Simulation summary

aqueous [La(C4H3O6)(H2O)6] complex, tricapped trigonal prismatic, singlet, ligand bound by 1 alcohol O, 1 alcohol OH and 1 carboxyl O, protonated at coordinated alcohol O; ligand, in any protonation state: L-tartrate by B3LYP-D4/C-PCM with no outer waters => O-H bond length of the most positive H 0.970 Å, zero-point energy 577.1 kJ/mol, coordination number of La 9
aqueous [Mn(CH2N5)(OH)(H2O)4], distorted octahedral, sextet, ligand bound by 1 ring N; ligand, in any protonation state: 5-aminotetrazolate by B3LYP-D4/C-PCM with no outer waters => O-H bond length of the most positive H 0.970 Å, zero-point energy 424.1 kJ/mol, coordination number of Mn 6
Y(H3SiO4)(OH)(H2O)6⁺ (aq), square antiprismatic, singlet, ligand bound by 1 O, protonated at O ×3; ligand, in any protonation state: silicate by B3LYP-D4/C-PCM with no outer waters => O-H bond length of the most positive H 0.971 Å, zero-point energy 534.9 kJ/mol, coordination number of Y 8
Cr(C2H3O2)2(H2O)4⁺ (aq), octahedral, quartet, ligand bound by 2 carboxyl O; ligand, in any protonation state: acetate by B3LYP-D4/C-PCM with no outer waters => O-H bond length of the most positive H 0.973 Å, zero-point energy 533.8 kJ/mol, coordination number of Cr 6
aqueous [Hg(C5H7O2)(OH)] complex, linear, singlet, ligand bound by 1 C; ligand, in any protonation state: acetylacetonate by B3LYP-D4/C-PCM with no outer waters => O-H bond length of the most positive H 0.971 Å, zero-point energy 322.7 kJ/mol, coordination number of Hg 2
aqueous [Cu(C5H7O2)2(H2O)2], octahedral, doublet, ligand bound by 4 carbonyl O; ligand, in any protonation state: acetylacetonate by B3LYP-D4/C-PCM with no outer waters => O-H bond length of the most positive H 0.970 Å, zero-point energy 707.1 kJ/mol, coordination number of Cu 6
aqueous [Ce(C3H2O4)2(OH)(H2O)2]²⁻, distorted pentagonal bipyramidal, doublet, ligand bound by 4 carboxyl O; ligand, in any protonation state: malonate by B3LYP-D4/C-PCM with no outer waters => O-H bond length of the most positive H 0.970 Å, zero-point energy 433.5 kJ/mol, coordination number of Ce 7
aqueous [Co(C5H7O2)(OH)(H2O)3]⁺, octahedral, singlet, ligand bound by 2 carbonyl O; ligand, in any protonation state: acetylacetonate by B3LYP-D4/C-PCM with no outer waters => O-H bond length of the most positive H 0.973 Å, zero-point energy 534.4 kJ/mol, coordination number of Co 6
aqueous-phase [Cd(C6H4O2)(OH)(H2O)]−, roughly tetrahedral, singlet, ligand bound by 2 phenolic O; ligand, in any protonation state: catecholate by B3LYP-D4/C-PCM with no outer waters => O-H bond length of the most positive H 0.970 Å, zero-point energy 318.3 kJ/mol, coordination number of Cd 4
aqueous [Zr(C5H7O2)2(OH)2] complex, distorted octahedral, singlet, ligand bound by 4 carbonyl O; ligand, in any protonation state: acetylacetonate by B3LYP-D4/C-PCM with no outer waters => O-H bond length of the most positive H 0.966 Å, zero-point energy 646.4 kJ/mol, coordination number of Zr 6
aqueous-phase [Mg(C4H3O6)(H2O)4]−, octahedral, singlet, ligand bound by 1 alcohol O and 1 alcohol OH, protonated at coordinated alcohol O; ligand, in any protonation state: L-tartrate by B3LYP-D4/C-PCM with no outer waters => O-H bond length of the most positive H 0.970 Å, zero-point energy 466.2 kJ/mol, coordination number of Mg 6
aqueous-phase [Ca(C3H2O4)(OH)(H2O)5]−, capped trigonal prismatic, singlet, ligand bound by 1 carboxyl O; ligand, in any protonation state: malonate by B3LYP-D4/C-PCM with no outer waters => O-H bond length of the most positive H 0.969 Å, zero-point energy 490.5 kJ/mol, coordination number of Ca 7
aqueous-phase [Cd(C2O4)(OH)(H2O)2]−, distorted trigonal bipyramidal, singlet, ligand bound by 2 carboxyl O; ligand, in any protonation state: oxalate by B3LYP-D4/C-PCM with no outer waters => O-H bond length of the most positive H 0.971 Å, zero-point energy 221.1 kJ/mol, coordination number of Cd 5
[Pb(C3H2O4)2(H2O)]²⁻ in aqueous solution, distorted seesaw, singlet, ligand bound by 3 carboxyl O; ligand, in any protonation state: malonate by B3LYP-D4/C-PCM with no outer waters => O-H bond length of the most positive H 0.969 Å, zero-point energy 342.5 kJ/mol, coordination number of Pb 4
RuI2(H2O)4⁺ (aq), octahedral, doublet by B3LYP-D4/C-PCM with no outer waters => O-H bond length of the most positive H 0.974 Å, zero-point energy 270.6 kJ/mol, coordination number of Ru 6
aqueous [VO(HPO4)(H2O)4] complex, distorted octahedral, doublet, ligand bound by 1 phosphoryl O, protonated at phosphoryl O; ligand, in any protonation state: phosphate by B3LYP-D4/C-PCM with no outer waters => O-H bond length of the most positive H 0.972 Å, zero-point energy 345.3 kJ/mol, coordination number of V 6
aqueous [NbO(C10H13N2O8)(H2O)], distorted pentagonal bipyramidal, singlet, ligand bound by 2 amine N and 3 carboxyl O, protonated at carboxyl O; ligand, in any protonation state: ethylenediaminetetraacetate by B3LYP-D4/C-PCM with no outer waters => O-H bond length of the most positive H 0.973 Å, zero-point energy 737.7 kJ/mol, coordination number of Nb 7
aqueous [Pt(C5H7O2)(OH)(H2O)], square planar, singlet, ligand bound by 2 carbonyl O; ligand, in any protonation state: acetylacetonate by B3LYP-D4/C-PCM with no outer waters (remark: a structure keeps a stray imaginary mode) => O-H bond length of the most positive H 0.974 Å, zero-point energy 396.5 kJ/mol, coordination number of Pt 4
aqueous-phase [Ge(H3SiO4)2(OH)3]−, trigonal bipyramidal, singlet, ligand bound by 2 O, protonated at O ×6; ligand, in any protonation state: silicate by B3LYP-D4/C-PCM with no outer waters => O-H bond length of the most positive H 0.969 Å, zero-point energy 360.3 kJ/mol, coordination number of Ge 5
Au(NH2OH)2⁺ (aq), linear, singlet, ligand bound by 2 amine N, protonated at O on N ×2; ligand, in any protonation state: hydroxylamine by B3LYP-D4/C-PCM with no outer waters => O-H bond length of the most positive H 0.973 Å, zero-point energy 228.0 kJ/mol, coordination number of Au 2